Task: estimate the DFT (r2SCAN) result for orthorhombic CrHfSeZr in Pmma (SL with (m, n) = (2, 2)).
Answer: mean distance from Cr to its 10 nearest neighbours 2.945 Å